Within DFT (PBEsol), Ti₂HfSnO₈ (P3m1, #156) (remark: doubtful) is found to have a formation energy of -2.68 eV atom⁻¹.
Within DFT (PBE), CdZn₅S₆ (P31m, #157) is found to have a formation energy of -0.77 eV atom⁻¹.
Ti2TaRuO8 (Immm) was studied in DFT (PBEsol), where its formation energy equals -2.59 eV atom⁻¹.
A two-dimensional (2D) nanosheet of SnZrSe₄ (P2/m, #10) (number of layers: 1) was studied in DFT-LDA (remark: doubtful: it includes the strain energy of another functional's geometry), where its formation energy equals -0.72 eV atom⁻¹.
Within MS2, MoSeTe (P63mc) (remark: doubtful: it includes the strain energy of another functional's geometry) is found to have a formation energy of -0.48 eV atom⁻¹.
MgHf2O5 (Cmcm) was studied in DFT (PBE), where its formation energy equals -3.35 eV atom⁻¹.
Within MS2, RuNi6Al7 (P4/mmm) (remark: doubtful: it includes the strain energy of another functional's geometry) is found to have a formation energy of -0.65 eV atom⁻¹.
PbSnO2 (Pmma) was studied in vdW-DF-cx (remark: doubtful: it includes the strain energy of another functional's geometry), where its formation energy equals -1.28 eV atom⁻¹.
Within DFT-LDA, SnSi5 (Imm2) (remark: doubtful: it includes the strain energy of another functional's geometry) is found to have a formation energy of 0.07 eV atom⁻¹.
Within DFT (PBE), Al₄Ru₈NbTaTi₂ (I4/mmm, #139) is found to have a formation energy of -0.72 eV atom⁻¹.
Sc₃Ga₅BAl₃N₁₂ (P31m, #157) was studied in DFT (PBEsol), where its formation energy equals -1.02 eV atom⁻¹.
ordered Hf₀.₅Ti₀.₅Si (P2₁/m, #11) was studied in r2SCAN meta-GGA (remark: doubtful: it includes the strain energy of another functional's geometry), where its formation energy equals -0.80 eV atom⁻¹.
Within PBE+D3(BJ), ordered Cd₀.₅Zn₀.₅Cl₂ (C2/m, #12) is found to have a formation energy of -1.17 eV atom⁻¹.
ZrHfPbBaO₆ (Pmmm, #47) was studied in DFT (PBE) (remark: doubtful: it includes the strain energy of another functional's geometry), where its formation energy equals -2.87 eV atom⁻¹.
Within DFT (PBEsol), a two-dimensional (2D) nanosheet of ordered W₀.₅Mo₀.₅O₃ (Pmc2₁, #26) (number of layers: 1) (remark: doubtful: it includes the strain energy of another functional's geometry) is found to have a formation energy of -2.03 eV atom⁻¹.
TiSnS4 (P2/m) was studied in DFT-LDA, where its formation energy equals -1.00 eV atom⁻¹.